At the HSE06 hybrid DFT level, Ba2SSe [No. 160] shows a density of 4.640 g/cm³, a mean distance to the nearest neighbour of 3.228 Å, a lattice constant a of 4.506 Å, a lattice constant c of 23.55 Å and a mean distance from the Ba site to its 6 nearest neighbours of 3.259 Å.
At the r2SCAN meta-GGA level, LaAgO3 [Ama2] shows a density of 6.521 g/cm³, a mean distance to the nearest neighbour of 2.078 Å, a lattice constant a of 5.700 Å, a lattice constant b of 13.13 Å, a lattice constant c of 4.011 Å and a mean distance from Ag to its 4 nearest neighbours of 1.994 Å.
At the r2SCAN meta-GGA level, Co2NiSi2 [No. 156] shows a density of 6.685 g/cm³, a mean distance to the nearest neighbour of 2.275 Å, a lattice constant a of 3.751 Å, a lattice constant c of 4.744 Å and a mean distance from the Si site to its first shell of neighbours of 2.410 Å.
At the DFT (PBEsol) level, Zr3ScN4 [No. 65] shows a density of 6.693 g/cm³, a mean distance to the nearest neighbour of 2.257 Å, a lattice constant a of 6.412 Å, a lattice constant b of 9.051 Å, a lattice constant c of 3.203 Å and a mean distance from the Zr site to its 6 nearest neighbours of 2.269 Å.
At the r2SCAN meta-GGA level, MgSr4S5 [No. 139] shows a density of 3.433 g/cm³, a mean distance to the nearest neighbour of 2.833 Å, a lattice constant a of 4.206 Å, a lattice constant c of 29.27 Å and a mean distance from the Mg site to its 6 nearest neighbours of 2.875 Å.
According to r2SCAN meta-GGA, Zn2AuYGe [No. 107] has a density of 8.691 g/cm³, a mean distance to the nearest neighbour of 2.647 Å, a lattice constant a of 4.035 Å, a lattice constant c of 11.48 Å and a mean distance from the Y site to its 16 nearest neighbours of 3.317 Å.
At the r2SCAN meta-GGA level, K3O4F [No. 139] shows a density of 2.414 g/cm³, a mean distance to the nearest neighbour of 1.965 Å, a lattice constant a of 3.827 Å, a lattice constant c of 18.82 Å and a mean distance from the K site to its first shell of neighbours of 2.762 Å.
According to r2SCAN meta-GGA, Ir6FeNb [No. 187] (remark: not the ground state) has a density of 18.80 g/cm³, a mean distance to the nearest neighbour of 2.696 Å, a lattice constant a of 5.499 Å, a lattice constant c of 4.391 Å, a mean distance from Nb to its 12 nearest neighbours of 2.740 Å and a mean distance from Fe to its 12 nearest neighbours of 2.721 Å.
According to r2SCAN meta-GGA, GaMg3 [No. 221] has a density of 2.949 g/cm³, a mean distance to the nearest neighbour of 3.051 Å, a lattice constant a of 4.314 Å and a mean distance from the Ga site to its 12 nearest neighbours of 3.051 Å.
At the r2SCAN meta-GGA level, Ag2MgSiTe4 [I-42m] shows a density of 5.160 g/cm³, a mean distance to the nearest neighbour of 2.637 Å, a lattice constant a of 6.293 Å, a lattice constant c of 12.65 Å and a mean distance from the Mg site to its 4 nearest neighbours of 2.846 Å.
At the r2SCAN meta-GGA level, Y6O [P-31m] shows a density of 4.674 g/cm³, a mean distance to the nearest neighbour of 2.448 Å, a lattice constant a of 6.292 Å, a lattice constant c of 5.693 Å and a mean distance from the Y site to its first shell of neighbours of 2.448 Å.
At the r2SCAN meta-GGA level, Ag2Sr2AsPO8 [No. 38] shows a density of 5.066 g/cm³, a mean distance to the nearest neighbour of 1.843 Å, a lattice constant a of 7.177 Å, a lattice constant b of 5.983 Å, a lattice constant c of 9.539 Å and a mean distance from P to its 4 nearest neighbours of 1.551 Å.